HSE06 on r²SCAN geometries gives an In atom (neighbours O at 2.02, 2.10, 2.18 and 2.49 Å; H at 1.70 Å; nearest metal In at 3.19 Å; 1.7 Å from the defect) at an O vacancy with one H 2.3 Å away (charge -1; as H on metal; the missing O was bonded to 3 In and 1 Ga; the metals nearest to the vacant site are Ga at 1.8 Å, In at 2.1 Å, In at 2.3 Å, In at 2.7 Å and Zn at 3.0 Å) in amorphous multicomponent oxide with In, Ga and Zn cations in a mole ratio of 3:1:2 (remark: such values missed their lab check, which had only other elements; a learned potential made the glass; the structure isn't a minimum in HSE06; it may ionize in a larger cell; metals trap two of the electrons, and in HSE06 such forms are almost never as stable as charge +1; the sign means little, as η is near 1) an indium-115 quadrupolar coupling C_Q of -373 MHz and an electric field gradient asymmetry parameter of 0.94.
RPBE gives 6-atom Fe nanocluster on bare Si-Co-Si-terminated CoSi2(111) (lowest form found, unreacted with the surface) (remark: the same calculation in r2SCAN+rVV10 missed its lab check; the flat form isn't level) a binding energy per atom relative to isolated adatoms (positive = bound) of -0.69 eV, a reaction energy for cluster(N) → cluster(N−1) + isolated adatom, all adsorbed of -0.61 eV, an energy per atom above the bulk-metal reference of 0.13 eV, an Eb/n relative to isolated gas-phase atoms (positive = bound) of 4.14 eV, a splitting energy into 4-atom + 2-atom adsorbed clusters of -0.52 eV and a splitting energy into 3-atom + 3-atom adsorbed clusters of -0.72 eV.
HSE06 on r²SCAN geometries predicts that amorphous In-Ga-Zn oxide (In:Ga:Zn = 2:3:1) (defect-free) (remark: such values missed their lab check, which had only other elements; a learned potential made the glass) has an average absolute indium-115 quadrupole coupling constant C_Q (mean of 8 quenched samples) of 214 MHz, a ¹¹⁵In NMR quadrupolar coupling C_Q (mean absolute value, minimum over 8 melt-quench models) of 201 MHz, a mean ¹¹⁵In NQCC magnitude (C_Q, highest of 8 quenched configurations) of 232 MHz and a 1σ sample-to-sample spread in the mean absolute ¹¹⁵In quadrupolar coupling constant C_Q across 8 quenched samples of 12 MHz.
r²SCAN+rVV10//rev-vdW-DF2 gives the reaction Ru(dmbd)(CO)3* → Ru(CH3C(CH)C(CH2)CH3)(CO)3* + H* on Ru(0001) precovered with 3.8 CO per nm² (1.59 nm² cell, dmbd: 2,3-dimethylbutadiene) (remark: the same calculation in rev-vdW-DF2 missed its lab check on clean surfaces' barriers; a ligand is bound by another atom than usual; an adsorbed state may be short-lived) an Ea from the adsorbed reactant of 0.35 eV.
r2SCAN predicts that the (21-34) twin boundary in A3 Hf has a site-to-nucleus distance of the largest interstitial site of 2.39 Å.
DD-PBE0 on HSE06 geometries gives the Cl–B complex (Cl_{C}–B_{Si}) in 4H-SiC [P6_3mc] (4H polytype, charge +1, spin 1/2, on the hexagonal site of C and the quasi-cubic site of Si, about C1 symmetry, nucleus: C with 4 Si at 1.88 to 1.90 Å, 4.4 Å from the atom with the most spin) an isotropic ¹³C hyperfine coupling constant of 23.7 MHz, a ¹³C anisotropic hyperfine parameter b (A∥ = a + 2b) of 1.47 MHz and a net unpaired spin inside the atomic Voronoi polyhedron of 0.015 electrons.
HSE06 gives Re on Ta's site in ferroelectric LiTaO3 [R3c] a spectral width of the emission at T = 300 K (h⁺ capture, initial q = +1) of 0.74 eV.
PBEsol on r²SCAN geometries predicts that scandium impurity atoms dissolved in TiC [Fm-3m] (rich limits set by the pure elements or spontaneous vacancies, ignoring other compounds) (remark: the same calculation in r2SCAN missed its lab check; this route is in doubt) has an activation energy for Ti-vacancy-mediated diffusion at equilibrium under Ti-rich conditions, referenced to the most stable site of 10.74 eV and an activation energy for Ti-vacancy-mediated diffusion at equilibrium under C-rich conditions, referenced to the most stable site of 10.07 eV.
r2SCAN predicts that a P vacancy near the interface between HfO2 and In-terminated InP(001) (8.0 Å into the InP from interface 1, the upper cation-terminated (001) face of InP against HfO2, at a site bonded to 4 In, Fermi level at the VBM of InP, against black P) (remark: one site in one model; not checked against measurements) has a formation energy of the defect with charge q = 0 of 2.86 eV and a formation energy of the defect with charge q = -1 of 3.54 eV.
LDA on r²SCAN+rVV10 geometries gives a wurtzite AlN (0001) slab model (space group P63mc, 7 cation layers, no substrate) (2×2 cell, with 3 × (OH⁻ added on the positive face and H⁺ added on the negative face), doped with 1 Lu for Al per 33 Å² cell, dopants in the middle layers) (remark: not checked against measurements) a solution energy (taking up rock-salt LuN and giving off wurtzite AlN) of 1.912 eV per Lu.
r2SCAN gives Si on Al's site next to Zr on Al's site in wurtzite AlN [P63mc] (charge 0, C1 symmetry, local vibrational mode: the only one, mainly a stretch of N-Si) (remark: may lie within the host's longitudinal optical band) a harmonic wavenumber of 931 cm-1, a harmonic wavenumber for ²⁸Si → ³⁰Si isotopic substitution at the Si atom of the defect of 925 cm-1 and a harmonic vibrational frequency with one ¹⁴N atom 1.70 Å from the defect's Si replaced by ¹⁵N of 911 cm-1.
TASK on r²SCAN geometries gives AlP (F-43m) with Te on 6.25% of the P sites (1.5×10²¹ cm⁻³) (periodic array of neutral dopants, at the undoped r2SCAN lattice, no spin-orbit coupling) (remark: the same calculation in HSE06 missed its lab check) a Drude effective mass of the dopant-free host with as many conduction electrons, modelled with rigid bands of 0.439 m_e and an unscreened plasmon energy of the undoped host at matched electron density in the rigid-band approximation (RBA) of 2.19 eV.
G0W0@ωB97X-D3(BJ)//ωB97X-D3(BJ) gives gaseous CuCp(thf) (name: (cyclopentadienyl)(tetrahydrofuran)copper) (remark: not checked against measurements) an electron binding energy of occupied level 1, numbered downward from the highest with degenerate levels taken together of 6.9 eV, an electron binding energy of occupied level 2, numbered downward from the highest with degenerate levels taken together of 8.6 eV, an electron binding energy of occupied level 3, numbered downward from the highest with degenerate levels taken together of 8.9 eV, an electron binding energy of occupied level 4, numbered downward from the highest with degenerate levels taken together of 9.3 eV, an electron binding energy of occupied level 5, numbered downward from the highest with degenerate levels taken together of 11.7 eV and an electron binding energy of occupied level 6, numbered downward from the highest with degenerate levels taken together of 12.1 eV.
r²SCAN ΔSCF on r²SCAN+rVV10 geometries predicts that an O atom (bonded to O and 2 Zn of the surface) of adsorbed atomic O on hydroxyl-covered wurtzite-type ZnO(0001) bearing 5.6 bridge-bonded OH groups per square nanometer (coverage 0.92 per nm²) (remark: the slab has an unscreened polarization field; a bond of the surface opens; less sure, as electrons probably drifted into a level that the hole pulls down) has an O 1s core-level shift from the substrate line (final-state part only) of 0.61 eV.
r²SCAN ΔSCF gives the H–F complex (H_{i}–F_{O}) in wurtzite BeO [P6_3mc] (charge -2, atom: O with 3 Be at 1.57 to 1.58 Å, 3.7 Å from the defect) (remark: such values missed their lab check) an O 1s core-level binding energy shift from the defect-free crystal of -2.09 eV, an O 1s BE shift due to initial-state effects, relative to the perfect lattice of -2.04 eV and a final-state relaxation contribution to the O 1s BE shift from the perfect-lattice value of -0.05 eV.
PBEsol + Landauer transport gives the CsCl-type NiAl Σ3 (111)[1-10] symmetric tilt boundary with Ru replacing Ni (7.04 solute atoms per nm²) (remark: the same calculation in r2SCAN missed its lab check on pure metals' clean boundaries; may not be converged) a solute-induced increase in specific grain boundary resistance of 0.36 fΩ m², an AR of 1.04 fΩ m², a mean reflection coefficient for electrons of 53.0 % and a conductance per area from the Landauer formula of 0.5097 ×10¹⁵ S/m².
ωB97X-D3(BJ) gives the gas-phase protolysis Ru(MeCp)2 + CH3OH → Ru(CH3O)(MeCp) + MeCpH (MeCpH: 1-methylcyclopentadiene) an entropy change of the reaction at 298 K and 1 bar of 47.4 J/(mol K) and a vibrational zero-point term in ΔrH of -4.7 kJ/mol.
r2SCAN predicts that an O atom (neighbours Zn at 1.91 Å (which has 4 O), Zn at 1.96 Å (3 O), Zn at 2.00 Å (4 O), Zn at 2.14 Å (4 O); 2.91 Å from the defect) at an O vacancy (charge +2; the missing O was bonded to 3 Zn; nearest metals Zn at 1.8 Å, Zn at 1.9 Å, Ga at 3.0 Å, Ga at 3.1 Å and Ga at 3.2 Å) in amorphous gallium zinc oxide with an atomic Ga:Zn ratio of 1:2 (remark: such values missed their lab check; a learned potential made the glass; includes a lasting rearrangement of the glass) has a ¹⁷O quadrupolar coupling constant C_Q of -3.44 MHz and an electric field gradient asymmetry parameter of 0.71.
r²SCAN + transition-state theory with r²SCAN vibrations predicts that MoSi2 [I4/mmm] (stoichiometric crystal) (remark: this method missed its lab check on diffusion in compounds; a lower path may exist; uses lower magnetic states in which it wasn't relaxed; may not be converged with the cell's size) has an Ea of the formula-unit net-transport diffusivity (not tracer) at 300 °C, ∥ c of 8.91 eV, a log10[Df.u. (cm² s⁻¹)] for net mass transport, not tracer diffusion, at 100 °C, ∥ c of -117.1, a log10[Df.u. (cm² s⁻¹)] for net mass transport, not tracer diffusion, at 300 °C, ∥ c of -75.1, a log10[Df.u. (cm² s⁻¹)] for net mass transport, not tracer diffusion, at 400 °C, ∥ c of -63.5, a D0,c(formula unit), net transport, not tracer of 2000 cm²/s and an activation volume of the effective mass-transport diffusion coefficient of complete formula units, non-tracer, ∥ c of 1.66 atomic volumes.
HSE06 gives C on S's site in Ge4SeS3 [P-1] (an ordered alloy, on the 2i site with 3 Ge neighbours at a mean 2.43 Å) (remark: a charge may not be stable) a transition level ε(4+/0) measured from the VBM of 0.05 eV, a transition level ε(4+/0) measured down from the CBM of 1.59 eV, a transition level ε(0/1-) measured from the VBM of 0.32 eV, a transition level ε(0/1-) measured down from the CBM of 1.32 eV, a transition level ε(1-/2-) measured from the VBM of 0.44 eV and a transition level ε(1-/2-) measured down from the CBM of 1.19 eV.
HSE06 predicts that Zn on Al's site near the interface of amorphous Al2O3 on amorphous In3GaZn2O8 (5.2 Å into the amorphous Al2O3 from interface 1, at a site bonded to 5 O) (remark: one site in one model; this method missed its lab check) has a Fermi-contact term A_iso for O-17, atom of highest spin density, q = 0 of -48.7 MHz.
optB88-vdW//rev-vdW-DF2 gives Ir(CH2CHCH)(ads) → Ir(ads) + CH2CHCH(ads) on Ir(100) (remark: the same calculation in rev-vdW-DF2 missed its lab check) an Ea from the adsorbed reactant of 0.52 eV.
LC-ωPBE-D3(BJ)/SMD//B3LYP-D4 gives the OH⁻ + N(CH3)4⁺ cleavage of GeH3-H at its Ge-H bond in water (3 further explicit waters, etchant at 1 mol/L, its parts already together, associative path) (remark: this method missed its lab check; rough, as its top isn't a saddle; ωB97M-V's barriers for Ge and SiGe are far above those from measured etch rates) an activation free energy at 25 °C (largest rise from the reactants or any earlier minimum) of 119.6 kJ/mol and a log10(k_Eyring/s⁻¹) per bond at 25 °C with 1 mol/L pre-associated etchant of -8.2.
B3LYP-D4/C-PCM gives the third transition state in the aqueous cleavage of the Sc-O bond of ScCl2(H2O)-OSc(OH)2(H2O) (a cluster model of Sc2O3) by H3PO4 (3 further explicit waters, etchant at 1 mol/L, a path on which the metal first binds the new group; at this point: Sc-O breaks) a Sc-O bond distance (bond to the leaving group) of 3.106 Å and an unsigned wavenumber of the imaginary mode of 119 cm-1.